Calculated properties

compound, functional, remark, result
"Ge–Si₁₋ₓGeₓ (x = 0.5) heterointerface, (001) orientation, at the in-plane lattice constant of Si₀.₅Ge₀.₅", HSE06+SOC, -, conduction-band offset (Si₀.₅Ge₀.₅ minus Ge) -0.238 eV; valence-band offset (Ge minus Si₀.₅Ge₀.₅) 0.525 eV; calculated band gap E_g of Ge 0.681 eV; calculated band gap E_g of Si₀.₅Ge₀.₅ 0.968 eV
Sb₂TeSe₂(0001) on a CuInSe₂(101) substrate, r²SCAN+rVV10, -, work of separation 0.241 J/m²; shortest interfacial contact distance 2.64 Å
"Cmcm HfSi2(010) on P42/nmc HfO2(101), fit 4", r²SCAN+rVV10 with HSE06 band edges, this method failed a lab check: a barrier's change between two metals on one substrate, Schottky barrier to the conduction band 1.60 eV; Schottky barrier to the valence band 4.71 eV
film of Sr₃Ti₂O₇(001) on SnO₂(100), r²SCAN+rVV10 with HSE06 band edges, -, valence-band offset (Sr₃Ti₂O₇ minus SnO₂) 2.64 eV; conduction-band offset (Sr₃Ti₂O₇ minus SnO₂) 3.24 eV